Simulation summary

BiAs3S2Te4 (#160)
functional: r2SCAN+D3(BJ)-ATM
average volume per atom: 26.7 Å3/atom

intermetallic Ti2TaAl5 (#25)
functional: r2SCAN
average volume per atom: 15.9 Å3/atom

intermetallic Rh3Pt (#139)
functional: rMS-RPBEl
D(E) averaged from about 0.2 eV below to about 0.2 eV above EF: 1.380 states/eV per atom
⟨vF⟩: 4.257 10⁵ m/s

Rb2LiSb (rubidium lithium antimonide) (#216)
functional: HSE06
E_form: -0.37 eV per atom